First-principles data

compound; system; theory; remark; result
M-phase (P21/c) ZrO2 (111) film with 5 layers of metal ions and vacuum on both sides; at -1.5% biaxial strain, bare; r2SCAN+rVV10; not checked against measurements; "surface energy γ (mean of both faces, relative to the equally strained crystal) 1.52 J m⁻²; energy above the unstrained bulk P21/c phase 470.3 meV per cation; energy of the equally strained parent crystal relative to the unstrained bulk monoclinic (P21/c) phase 15.7 meV per cation; absolute vacuum-level difference between the two surfaces 0.00 eV"
free-standing (001) slab of tetragonal (P42/nmc) HfO2 with 6 cation layers; indexed on a 3.6 × 3.6 × 5.2 Å cell, with 2 × (O replaced by 2 F) on each face per 25 Å² cell; r2SCAN+rVV10; "not checked against measurements; it may have no barrier to the lower form; only metastable"; "surface energy γ (mean of both faces, relative to the crystal and free HF and H2O at 0 K) -0.85 J m⁻²; E_rel w.r.t. bulk monoclinic P21/c, HF(g) and H2O(g) at 0 K -97.0 meV per cation; oxygen-to-fluorine substitution energy of the bare film per O replaced by 2 F (reactant HF, byproduct H2O, negative if favorable) -2.082 eV; relative energy (vs. this slab's lowest-energy structure found) 121 meV per cation; absolute vacuum-level difference between the two surfaces 0.00 eV; ionisation potential shift relative to the clean slab (measured from the bulk valence band maximum, averaged over the two faces) 0.40 eV"
free-standing (001) slab of tetragonal (P42/nmc) Hf0.5Zr0.5O2 with 6 cation layers; indexed on a 3.6 × 3.6 × 5.2 Å cell, Hf and Zr in alternate planes, with 2 × (O added as a peroxide) on each face per 26 Å² cell; r2SCAN on r2SCAN+rVV10 geometries; not checked against measurements; "surface energy γ (mean of both faces, relative to the crystal and free O2 at 0 K) 1.93 J m⁻²; relative energy ΔE taking the bulk m-phase (P21/c) and isolated O2 at 0 K as zero 629.0 meV per cation; relative energy of the parent bulk polymorph, referenced to bulk monoclinic P21/c 113.7 meV per cation; surface peroxide formation energy E_f per extra O atom (bare slab reference, O2 reservoir, negative if favorable) 0.405 eV; absolute vacuum-level difference between the two surfaces 0.00 eV"